Computed values

We ran r2SCAN meta-GGA on C trapped at a vacancy of Si in VSi2 (space group P6_222) (C coordinated by 5 Si and 5 V) and found that its minimum C-Si distance is 2.30 Å, its minimum C-V distance is 2.40 Å and its distance from C to the nearest ideal Si lattice site (vacant) is 0.12 Å.